Calculated properties

Compound	Symmetry	Case	Method	Result
La6AgIn5	-	thin film exposing the (010) face, about 8 Å thick ({110} on the underlying cubic axes), with Ga for the outermost In	GGA-PBEsol	mean distance to the nearest neighbour 3.233 Å; height between the outermost atoms 5.255 Å; distance from a replaced site to the nearest atom of the rest of the film 3.192 Å
Ta2WMoO11	R3m, rhombohedral	two-dimensional (2D) nanosheet, 2 layers	r2SCAN+rVV10	mean distance to the nearest neighbour 1.806 Å; height between the outermost atoms 17.44 Å; mean spacing of the layers 8.306 Å
In4GaAs4Sb	Cm, monoclinic	(010)-oriented surface, 4.3 Å film	r²SCAN	mean distance to the nearest neighbour 2.543 Å; distance between the film's outermost nuclei 3.533 Å; shortest distance between two atoms 2.393 Å
GdScGe	I4/mmm, tetragonal	(100)-oriented surface, 8.4 Å film	GGA-PBEsol	mean distance to the nearest neighbour 2.860 Å; distance between the film's outermost nuclei 6.865 Å; shortest distance between two atoms 2.721 Å
TaNi3	-	thin film exposing the (0001) face, about 13 Å thick, with Fe for the outermost Ni	GGA-PBEsol	mean distance to the nearest neighbour 2.505 Å; height between the outermost atoms 10.59 Å; distance from a replaced site to the nearest atom of the rest of the film 2.512 Å
YZr5N6	C2/m, monoclinic	(010)-oriented surface, 4.9 Å film	r²SCAN	mean distance to the nearest neighbour 2.236 Å; distance between the film's outermost nuclei 3.179 Å; shortest distance between two atoms 2.221 Å
Nb2Co3Ag	Ama2, orthorhombic	(010)-oriented surface, 12.4 Å film	r²SCAN	mean distance to the nearest neighbour 2.417 Å; distance between the film's outermost nuclei 11.18 Å; shortest distance between two atoms 2.304 Å
Au2Al	Cmc21	(010) surface, 17.7 Å film	r²SCAN	mean distance to the nearest neighbour 2.617 Å; distance between the film's outermost nuclei 15.77 Å; shortest distance between two atoms 2.541 Å
TiBi2	I4/mcm, tetragonal	(101)-oriented surface, 8.9 Å film	r²SCAN	mean distance to the nearest neighbour 2.825 Å; distance between the film's outermost nuclei 7.509 Å; shortest distance between two atoms 2.718 Å
Sn3O4	Pbam, orthorhombic	(100)-oriented surface, 18.2 Å film	GGA-PBEsol	mean distance to the nearest neighbour 2.109 Å; distance between the film's outermost nuclei 16.60 Å; shortest distance between two atoms 2.044 Å
Nb4W5Mo	P4/mmm	(101) surface, 12.5 Å film	r²SCAN	mean distance to the nearest neighbour 2.692 Å; distance between the film's outermost nuclei 11.81 Å; shortest distance between two atoms 2.516 Å
ordered Mg0.5Zn0.5Se	I-42d, tetragonal	(110)-oriented surface, 8.2 Å film	HSE	mean distance to the nearest neighbour 2.444 Å; distance between the film's outermost nuclei 6.583 Å; shortest distance between two atoms 2.387 Å
PtVMoSe6	Cm, monoclinic	two-dimensional (2D) nanosheet, 2 layers	r2SCAN+rVV10	mean distance to the nearest neighbour 2.481 Å; height between the outermost atoms 9.385 Å; mean spacing of the layers 5.832 Å
Au3Cu2In	Cmmm, orthorhombic	(010)-oriented surface, 12.9 Å film	r²SCAN	mean distance to the nearest neighbour 2.658 Å; distance between the film's outermost nuclei 11.57 Å; shortest distance between two atoms 2.596 Å
RbMnSe2	I-4m2, tetragonal	(100)-oriented surface, 3.9 Å film	GGA-PBEsol	mean distance to the nearest neighbour 2.528 Å; distance between the film's outermost nuclei 4.720 Å; shortest distance between two atoms 2.221 Å
ZrTi2Sn2Se10	C2/m, monoclinic	two-dimensional (2D) nanosheet, 2 layers	r2SCAN+D3(BJ)	mean distance to the nearest neighbour 2.609 Å; height between the outermost atoms 9.434 Å; mean spacing of the layers 6.183 Å
Ga3P2As	C2/m, monoclinic	(001)-oriented surface, 10.0 Å film	r²SCAN	mean distance to the nearest neighbour 2.353 Å; distance between the film's outermost nuclei 7.576 Å; shortest distance between two atoms 2.194 Å
Ti3Ru2Pt	P4/mmm	(101) surface, 11.7 Å film	r²SCAN	mean distance to the nearest neighbour 2.570 Å; distance between the film's outermost nuclei 10.46 Å; shortest distance between two atoms 2.391 Å
ordered In0.75Ga0.25Te	-	two-dimensional (2D) nanosheet	r²SCAN	mean distance to the nearest neighbour 2.736 Å; height between the outermost atoms 5.532 Å; lattice constant a 4.271 Å; lattice constant b 7.405 Å; mean distance from Te to its 3 nearest neighbours 2.813 Å
Cd2Zn3S4Se	Imm2	(100) surface, 7.9 Å film	HSE	mean distance to the nearest neighbour 2.358 Å; distance between the film's outermost nuclei 6.509 Å; shortest distance between two atoms 2.292 Å
NbW	Cmmm, orthorhombic	(010)-oriented surface, 9.1 Å film	r²SCAN	mean distance to the nearest neighbour 2.733 Å; distance between the film's outermost nuclei 6.909 Å; shortest distance between two atoms 2.667 Å
Pd2Al	-	thin film exposing the (001) face, about 15 Å thick, with Ag for the outermost Pd	GGA-PBEsol	mean distance to the nearest neighbour 2.582 Å; height between the outermost atoms 13.34 Å; distance from a replaced site to the nearest atom of the rest of the film 2.720 Å
Pt4AuCu	P4/mmm, tetragonal	(110)-oriented surface, 7.8 Å film	r²SCAN	mean distance to the nearest neighbour 2.681 Å; distance between the film's outermost nuclei 6.240 Å; shortest distance between two atoms 2.587 Å
Ba2AuCuAs2	P-6m2, hexagonal	(11-20)-oriented surface, 4.4 Å film	r²SCAN	mean distance to the nearest neighbour 2.626 Å; distance between the film's outermost nuclei 2.586 Å; shortest distance between two atoms 2.288 Å